Computed values

| Crystal | System | Method | Remark | Quadrupole coupling C_Q of ¹¹⁵In [MHz] | Field-gradient asymmetry η |
|---|---|---|---|---|---|
| low-density amorphous structure of InGaZnO4 at 5.53 grams per cubic centimetre | In atom (bonded to 5 O; 3.72 Å from the defect) at interstitial H (charge -1; as H on metal; nearest metals In at 1.9 Å, In at 2.0 Å, In at 3.6 Å, In at 3.7 Å and In at 3.7 Å) | r2SCAN meta-GGA | such values missed their lab check, which had only other elements; a learned potential made the glass; usually not the lowest form at this charge | -277 | 0.59 |